crystal	space group	system	method	work function Φ [eV]
LaPd2Ge(101) surface	Pnma	-	r2SCAN	2.90
Mn5FeCo6(110) surface	Cmmm	-	r2SCAN	4.02
RhBiSb	P21/c	(100) surface	RPBE	4.21
Cu2AgSn(21-30) surface	P6_3/mmc	-	r2SCAN	4.53
MgPdAl(101) surface	Imma	-	r2SCAN	3.41
RuMo17N36(010) surface	Cm	-	r2SCAN	4.43
Ru3Si(101) surface	P4/mmm	-	r2SCAN	4.82
YNi2Si2(105) surface	I4/mmm	nonmagnetic calculation	r2SCAN	3.89